Simulation summary

HISS run on alpha-quartz silicon(IV) oxide (No. 154), defect pair of sulfur substituting for oxygen and tin substituting for silicon (SO–SnSi), net spin 1 μB at charge +3 and 0 μB at charge +2, in a metastable form at charge +3 (remark: it has rearranged away from the named sites; one charge is never the lowest (negative U); an unsure charge correction; such values missed their lab check) finished: vertical emission energy for radiative capture of an electron by the defect in charge state +3 = 6.82 eV, vertical optical transition energy for hole ionization at q = +3 = 2.15 eV
PBEsol on rescaled r2SCAN geometries run on Mo2C (Pbcn), cleavage on the (001) plane, ζ-Fe2N-type structure, axes a < c < b, a cut that shares one atomic plane's atoms between the two sides, with C outermost on both sides (remark: not checked against measurements) finished: relaxed work of separation W_sep in the 1×1 surface cell (both surfaces combined) = 7.15 J m⁻²
PBEsol + Landauer transport run on Ti-doped Σ17(530)[001] symmetric tilt grain boundary in bcc Mo, substituting for Mo, 3.46 solute atoms per nm² (remark: the same calculation in r2SCAN missed its lab check on pure metals' clean boundaries; the solute hardly binds there; the solute's site lies off the boundary plane; may not be converged) finished: additional specific resistance due to the solute = 0.165 fΩ m², resistance-area product = 0.976 fΩ m², mean electron reflectance = 54.7 %, area-normalized Landauer conductance = 0.5605 ×10¹⁵ S/m²
r2SCAN with HSE06 band edges run on β-yttrium(III) fluoride, carbon substituting for yttrium (CY), in the growth that favours it most, with chemical potentials relative to the elements of 0 eV for C and -10.45 eV for Y (remark: an unsure finite-size correction; not checked against measurements) finished: defect formation energy ΔHD,q (q = -3, EF = EV) = 23.42 eV, defect formation energy ΔHD,q (q = -4, EF = EV) = 31.64 eV, defect formation energy ΔHD,q (q = -5, EF = EV) = 40.23 eV
r2SCAN with HSE06 band edges run on zircon-type ZrSiO4, platinum substituting for silicon (PtSi) finished: E_ZPL (electron capture, initial charge 0) = 3.30 eV, Franck–Condon relaxation energy on electron trapping by the 0 charge state = 1.46 eV, mean phonon energy Eph for capture of an electron by the 0 charge state = 56 meV, lower bound on the HR factor for electron capture at charge 0 = 26.2, classical barrier for electron capture by multiphonon emission at a center of charge 0 = 0.58 eV, PL FWHM (300 K, electron capture, initial charge 0) = 0.75 eV
CCSD(T)//ωB97X-D3(BJ) run on gas-phase protolysis Si(CH3)4 + CH3C(O)OH → Si(CH3)3(OC(CH3)(O)) + CH4 (remark: the same calculation in ωB97M-V missed its lab check on activation energies) finished: ΔH‡(298 K) relative to separated reactants on the singlet surface = 172.8 kJ mol⁻¹
HISS run on H_i defect in amorphous Ga-Zn oxide, cation ratio Ga:Zn = 1:5 (remark: a learned potential made the glass; the activation energy is too high, to judge by measurements) finished: σ(Em) for long-range migration from the deepest site, over samples, q = +1 = 0.25 eV
HSE run on hexagonal La2O3 (P-3m1), N on O's site next to interstitial H, charge -1, spin 1/2, on the O site with 6 La at a mean 2.73 Å, about C3v symmetry, nucleus: La with 7 O at 2.36 to 2.82 Å, 4.23 Å from the atom with the most spin, mean of 3 alike (remark: hardly checked against measurements for such a metal; this charge is never the stable one; the orbital term is left out, and may be large; the isotropic part lacks core polarization) finished: isotropic HFCC for lanthanum-139 = -9.68 MHz, anisotropic ¹³⁹La hyperfine coupling constant b (A∥ = a + 2b) = 2.13 MHz
ωB97M-V//r2SCAN+rVV10 run on H/Ge(111), reaction GeH3SiH3(g) + H* → SiH3* + GeH4(g) (exchange with a surface group; the two bonds swap partners) at a surface Ge atom, 1.25 nm² cell (remark: not checked against measurements) finished: adsorption energy before reaction (negative if bound) = -0.28 eV, net reaction energy including product desorption, from separated reactants to separated products = -0.29 eV, product-complex energy relative to the separated reactants (products adsorbed, not yet desorbed) = -0.49 eV, energy cost of desorbing the gaseous product from the surface = 0.20 eV
HSE06 on r2SCAN+rVV10 geometries run on polar orthorhombic Hf0.5Zr0.5O2 (space group Pca2₁), (011) film at -1% biaxial strain, one quasi-random Hf16Zr16O64 cell, lowest unconstrained path found for polarization reversal in 32 formula units (remark: not checked against measurements) finished: ferroelectric switching barrier = 35.5 meV per formula unit
DD-PBE0 on HSE06 geometries run on tetragonal SrTiO3 (I4/mcm), Co on Ti's site, charge +1, spin 1, about C1 symmetry, nucleus: Ti with 6 O at 1.84 to 2.11 Å, 3.96 Å from the atom with the most spin (remark: hardly checked against measurements for such a metal; a lower, rearranged state exists; some of the distortion may be the host's own) finished: isotropic HFCC of titanium-47 = 0.11 MHz, dipolar hyperfine constant T for ⁴⁷Ti (A∥ = a_iso + 2T) = 0.28 MHz
optB88-vdW//rev-vdW-DF2 run on reaction CoH(PF3)4(g) + 2 SiHCl3(g) + 3/2 H2(g) → CoSi2(s) + 4 PF3(g) + 6 HCl(g) (remark: this method missed its lab check, putting depositions too far uphill) finished: electronic energy change of the reaction, ΔE = 5.56 eV, reaction free energy at 200 °C with each gas at 1 bar = 1.33 eV, reaction free energy at 300 °C with each gas at 1 bar = 0.52 eV, reaction free energy at 400 °C with each gas at 1 bar = -0.29 eV
r2SCAN with HSE06 band edges run on cubic Al3InAs4 (No. 215), gadolinium substituting for indium (GdIn), an ordered alloy, in the growth that favours it most, with chemical potentials relative to the elements of -3.61 eV for Gd and -0.78 eV for In (remark: the guest's 4f shell is frozen; not checked against measurements) finished: defect formation energy ΔHD,q (q = 0, EF = EV) = 2.12 eV, E_form (EF at midgap) = 2.12 eV
PBE0-D3(BJ) on r2SCAN+rVV10 geometries run on La2Hf2O7 glass, reaction Hf-O + NH3 → Hf-NH2 + H-O of one molecule with one Hf-O bond, at one 2.02 Å bond picked as typical, with the attacked Hf bonded to 6 O, and the leaving O to 2 Hf and 1 La at angles of 104° and 138° to the bond (remark: a learned potential made the glass; the attacked bond doesn't fully break) finished: calculated transition-state band gap at Γ = 5.71 eV, calculated Eg(Γ) of the product cell = 5.60 eV
rev-vdW-DF2 run on the reaction Ni(Me-amd)2* → Ni(Me-amd)* + Me-amd* on Al/Ni-terminated NiAl(110) precovered with 2.4 Me-amd per nm², 1.64 nm² cell, Me-amd: N,N'-dimethylacetamidinate (remark: this method missed its lab check on clean surfaces' barriers; an adsorbed state may be short-lived; the barrier may be far too high, as the path may not begin at the reactant's lowest pose; the saddle has no imaginary mode on a rigid slab) finished: forward activation barrier from the adsorbed reactant = 0.62 eV
r2SCAN+rVV10 run on otherwise H-covered 4H-SiC(000-1), reaction F* + H* → HF(g) (recombinative desorption) at two neighbouring top atoms (C-F and C-H), 0.98 nm² cell (remark: charges from the smooth valence density) finished: net Bader charge of the reacting F at the TS = -0.73 e, net Bader charge of the reacting H at the TS = 0.45 e